Computed values

HISS + one-dimensional multiphonon theory with HSE06 coupling gives Li on the Ga site in wurtzite GaN in P63mc (net spin 2 μB at charge 0 and 1 μB at charge -1) (remark: from an extrapolated curve; near or past the s-wave limit, so it only shows fast capture; such values missed their lab check badly, and real capture can be far faster) a hole-capture cross section of the -1 charge state at room temperature, direct multiphonon process of 4.6e-13 cm².

DD-r²SCAN + one-dimensional multiphonon theory with HSE06 coupling gives a substitutional F impurity in cubic diamond (C) (net spin 2 μB at charge -1 and 1 μB at charge -2) (remark: from an extrapolated curve; such values missed their lab check badly, and real capture can be far faster) a σn (direct multiphonon, 300 K, q = -1) of 3.2e-19 cm².

r²SCAN + one-dimensional multiphonon theory with HSE06 coupling gives Mn on the Si site in 4H-SiC in P63mc (on the hexagonal site of Si, net spin 4 μB at charge -1 and 5 μB at charge -2) (remark: such values missed their lab check badly, and real capture can be far faster) a σn (direct multiphonon, 300 K, q = -1) of 5.7e-18 cm².

HSE06 + one-dimensional multiphonon theory predicts that Cd on the Hf site in monoclinic HfO2 in P21/c (net spin 1 μB at charge +1 and 0 μB at charge 0) (remark: the same atoms are lower as another defect; the host also self-traps holes; from an extrapolated curve; near or past the s-wave limit, so it only shows fast capture; such values missed their lab check badly, and real capture can be far faster) has a hole-capture cross section of the 0 charge state at room temperature, direct multiphonon process of 1.1e-14 cm², a hole-capture cross section of the 0 charge state at 150 K, direct multiphonon process of 1.3e-14 cm², a hole-capture cross section of the 0 charge state at 450 K, direct multiphonon process of 1.1e-14 cm², a direct multiphonon hole capture coefficient at room temperature for the defect in charge state 0 of 7.5e-08 cm³/s and an Ea(σp) near 300 K, q = 0 before capture of 0.00 eV.

r²SCAN + one-dimensional multiphonon theory with HSE06 coupling predicts that Au on the Ga site in zinc-blende GaP in F-43m (net spin 3 μB at charge +1 and 2 μB at charge 0) (remark: the spin is unsure; a lower electronic state was found; one charge would lose its carrier to a band; such values missed their lab check badly, and real capture can be far faster) has a hole-capture cross section of the 0 charge state at room temperature, direct multiphonon process of 7.8e-16 cm².

HSE06 + one-dimensional multiphonon theory gives N on Si's site in beta-Si3N4 in P63/m (net spin 1 μB at charge -2 and 0 μB at charge -3) (remark: the carrier changes its orbital on the way; the repulsion is overstated; such values missed their lab check badly, and real capture can be far faster) a σn (direct multiphonon, 300 K, q = -2) of 2.2e-19 cm², a σn (direct multiphonon, 150 K, q = -2) of 7e-21 cm², a σn (direct multiphonon, 450 K, q = -2) of 1.1e-18 cm², an electron capture coefficient Cn at room temperature by direct multiphonon capture, initial charge state -2 of 3.1e-12 cm³/s and an Eσ for electron capture near 300 K, initial charge state q = -2 of 0.11 eV.

HSE06 + one-dimensional multiphonon theory gives Zn on the Si site in low quartz (SiO2) (net spin 1 μB at charge -1 and 0 μB at charge -2) (remark: from an extrapolated curve; other routes probably dominate; such values missed their lab check badly, and real capture can be far faster) a hole-capture cross section of the -2 charge state at room temperature, direct multiphonon process of 1.7e-23 cm², a hole-capture cross section of the -2 charge state at 150 K, direct multiphonon process of 7.8e-24 cm², a hole-capture cross section of the -2 charge state at 450 K, direct multiphonon process of 7.1e-23 cm², a direct multiphonon hole capture coefficient at room temperature for the defect in charge state -2 of 9.8e-17 cm³/s and an Ea(σp) near 300 K, q = -2 before capture of 0.06 eV.

DD-r²SCAN + one-dimensional multiphonon theory with HSE06 coupling predicts that Fe on the Ga site in InGaZnO4 in P2/m (with its cations ordered, net spin 4 μB at charge +1 and 5 μB at charge 0) (remark: other routes probably dominate; such values missed their lab check badly, and real capture can be far faster) has a hole-capture cross section of the 0 charge state at room temperature, direct multiphonon process of 1e-16 cm².

HISS + one-dimensional multiphonon theory with HSE06 coupling gives a B interstitial defect in Si-I (net spin 1 μB at charge 0 and 0 μB at charge -1) (remark: one charge is never the lowest (negative U); from an extrapolated curve; other routes probably dominate; such values missed their lab check badly, and real capture can be far faster) a hole-capture cross section of the -1 charge state at room temperature, direct multiphonon process of 9.9e-22 cm².

r²SCAN + one-dimensional multiphonon theory with HSE06 coupling predicts that Au on Ge's site in diamond-cubic Ge in Fd-3m (net spin 0 μB at charge +1 and 1 μB at charge 0) (remark: the spin is unsure; the carrier changes its orbital on the way; depends on the cell's size; from an extrapolated curve; such values missed their lab check badly, and real capture can be far faster) has a hole-capture cross section of the 0 charge state at room temperature, direct multiphonon process of 6.4e-14 cm².

r²SCAN + one-dimensional multiphonon theory with HSE06 coupling predicts that a vacancy of Zr in HfZrO4 in Pc (net spin 1 μB at charge -1 and 0 μB at charge -2) (remark: such values missed their lab check badly, and real capture can be far faster) has a σn (direct multiphonon, 300 K, q = -1) of 4.1e-24 cm².